Computed values

DSH run on K2CaPbBr6 (Fm-3m) finished: E_onset (α = 10 μm⁻¹) = 6.083 eV, reflectivity at 589 nm = 7.040 %, real refractive index (589 nm) = 1.722, imaginary refractive index (589 nm) = 0.000, real refractive index (193 nm) = 2.667, imaginary refractive index (193 nm) = 0.425
DFT-HSE06 run on Hf2RuPdP2 (Pmm2, No. 25) finished: average volume per atom = 17 A^3/atom